monoclinic Cr3Te4 by r²SCAN => elongation of the equilibrium shape 1.4, flatness of the equilibrium shape 1.63, share of the equilibrium shape on its main form of face 39 %, mean surface energy of the equilibrium shape 0.33 J/m², formation energy of a 5 nm particle -0.383 eV per atom, sphericity of the equilibrium shape 0.79
dinickel boride (space group No. 140) by r²SCAN => elongation of the equilibrium shape 1, flatness of the equilibrium shape 1.01, mean surface energy of the equilibrium shape 2.47 J/m², formation energy of a 5 nm particle -0.125 eV per atom, sphericity of the equilibrium shape 0.97, share of the equilibrium shape on {001} 3 %